Simulation summary

Within transition-state theory on rev-vdW-DF2//r²SCAN+rVV10, the reaction B-O-H* + SiCl4 → B-O-SiCl3* + HCl (next cycle's ligand exchange; following O-H* + BCl3 → O-BCl2* + HCl and then O-BCl2* + H2O → O-BCl(OH)* + HCl and then O-BCl(OH)* + H2O → O-B(OH)2* + HCl; the grafted B is bonded to one O of the surface) on (101) surface of α-cristobalite SiO2 with 4.9 Q³ silanols per nm² (1.63 nm² cell) (remark: r2SCAN+rVV10 missed its lab check on barriers) is found to have a base-10 logarithm of the forward reaction rate (s⁻¹ per vacant site) for the gaseous reactant at 1 Torr and 100 °C of -7.8, a base-10 logarithm of the forward reaction rate (s⁻¹ per vacant site) for the gaseous reactant at 1 Torr and 200 °C of -6.0, a base-10 logarithm of the forward reaction rate (s⁻¹ per vacant site) for the gaseous reactant at 1 Torr and 300 °C of -4.8, a base-10 logarithm of the forward reaction rate (s⁻¹ per vacant site) for the gaseous reactant at 1 Torr and 400 °C of -3.9, a log10(k/s⁻¹) from the adsorbed state at 100 °C of -1.8 and a log10(k/s⁻¹) from the adsorbed state at 200 °C of 1.0.